Calculated properties

## YCu3Al2 (space group Cmmm)
r2SCAN results
single-crystal elastic constant C44: 83.3 GPa
single-crystal elastic constant C55: 70.7 GPa
single-crystal elastic constant C66: 63.8 GPa

## C19H14BrNO5 (space group P21)
r²SCAN+rVV10 results
⟨q_Bader⟩(C): 0.16 e
⟨q_Bader⟩(H): 0.08 e
⟨q_Bader⟩(O): -0.91 e
⟨q_Bader⟩(N): 0.46 e
⟨q_Bader⟩(Br): -0.09 e

## CaRhZn2 (space group Cmcm)
r2SCAN results
remark: elastically unstable
single-crystal elastic constant C44: -2.5 GPa
single-crystal elastic constant C55: 46.1 GPa
single-crystal elastic constant C66: 19.3 GPa

## Sc10Sn4N3 (space group I4/mmm)
r2SCAN results
colour parameter L*: 70
CIELAB a*: 0.00
CIELAB b*: 3
chroma C*: 3

## RuTa2(P2O7)3 (space group P21/c)
r2SCAN results
ΔE_hull: 2 meV/atom
cohesive energy of the solid: 5.79 eV/atom
density: 4.11 g/cm³
spin-orbit-corrected formation energy per atom: -2.386 eV/atom

## ScHfInAl (space group P4mm)
r2SCAN results
average interband ε₂ between 800 and 2500 nm: 30

## RbCeRhS3 (space group P21/m)
r²SCAN+rVV10 results
maximum integrated spin magnetization within an atomic sphere: 0.33 Bohr magnetons

## Ti4SiAsN2 (space group P-6m2)
r2SCAN results
V_zz(N): -0.09 ×10²¹ V/m²
η of the EFG at N: 0.00
N quadrupolar coupling magnitude: 0.045 MHz
highest NQR transition frequency for N: 0.034 MHz

## Zr2ON2 (space group Cc)
r2SCAN results
ΔE_hull: 84 meV/atom
cohesive energy of the solid: 7.08 eV/atom
density: 5.83 g/cm³

## Ac(CN2)F (space group Cmcm)
r2SCAN results
electron DOS effective mass: 0.83 m₀
N_c at 300 K: 1.9e+19 cm⁻³
spacing of the two lowest CBs: 1.10 eV
valence-band hole effective mass: 0.92 m₀
hole DOS mass m_dh: 1.0 m₀
valence-band effective DOS at 300 K: 2.7e+19 cm⁻³

## Cs3Eu2I2Br5 (space group I4/mmm)
r²SCAN+rVV10 results
calculated direct band gap: 1.18 eV
calculated E_g^SOC: 0.87 eV

## C20H26FNO2 (space group P1)
r²SCAN+rVV10 results
⟨q_Bader⟩(C): 0.19 e
⟨q_Bader⟩(H): 0.02 e
⟨q_Bader⟩(O): -1.18 e
⟨q_Bader⟩(N): -1.23 e
⟨q_Bader⟩(F): -0.65 e

## CoMn2O6 (space group C2/m)
HSE06 results
calculated direct band gap: 2.92 eV

## ordered Hf0.875Ti0.125O2 (space group P1)
r2SCAN results
single-crystal elastic constant C11: 351 GPa
single-crystal elastic constant C12: 157 GPa
single-crystal elastic constant C13: 86.9 GPa
single-crystal elastic constant C22: 317 GPa
single-crystal elastic constant C23: 56.6 GPa
single-crystal elastic constant C33: 269 GPa

## BaMg8Al4 (space group I4/mmm)
r2SCAN results
mean Bader atomic volume of barium: 29.1 Å³
mean Bader atomic volume of magnesium: 10.5 Å³
mean Bader atomic volume of aluminum: 42.1 Å³

## C7H12AgNO3S (space group C2)
r²SCAN+rVV10 results
Ag 4d electron count per atom (filled states): 9.9
DOS-weighted average of E − E_VBM over occupied Ag 4d states: -2.28 eV
C 2p electron count per atom (filled states): 2.7
DOS-weighted average of E − E_VBM over occupied C 2p states: -5.81 eV
O 2p electron count per atom (filled states): 4.7
DOS-weighted average of E − E_VBM over occupied O 2p states: -3.61 eV

## ScTiRu2 (space group P4/mmm)
r2SCAN results
formation energy from the elements: -0.7 eV/atom

## Rh4Pt (space group Immm)
r2SCAN results
shortest Rh–Rh distance: 2.66 Å
shortest Pt–Pt distance: 2.71 Å

## Mn2ZrF8·6H2O (space group C2/c)
r²SCAN+U+rVV10 results
minimum oxygen–hydrogen bond distance d_min: 0.98 Å
minimum hydrogen–fluorine bond distance d_min: 1.63 Å
minimum zirconium–fluorine bond distance d_min: 2.09 Å
minimum manganese–oxygen bond distance d_min: 2.11 Å

## La3Pt4Ga7 (space group C2/m)
r2SCAN results
hyperbolic bandwidth: 0.00 eV
average interband ε₂ between 800 and 2500 nm: 49

## ytterbium oxide hydroxide (space group P21/m)
r2SCAN results
single-crystal elastic constant C46: 12.9 GPa

## BiFe2OsO8 (space group Cmmm)
r²SCAN+U results
DOS(E_F): 0.14 per eV per atom

## TaNiIr (space group C2/m)
r2SCAN results
interband contribution to ε_2 at 0.5 eV: 68
interband contribution to ε_2 at 0.75 eV: 54
interband contribution to ε_2 at 1 eV: 37
interband contribution to ε_2 at 1.25 eV: 30
interband contribution to ε_2 at 1.5 eV: 30
interband contribution to ε_2 at 2 eV: 23

## NaYSn2Br8 (space group P2/m)
r²SCAN+rVV10 results
V_zz(Na): 0.43 ×10²¹ V/m²
η of the EFG at Na: 0.50
Na quadrupolar coupling magnitude: 1.09 MHz
highest NQR transition frequency for Na: 0.566 MHz
V_zz(Y): 1.00 ×10²¹ V/m²
η of the EFG at Y: 0.36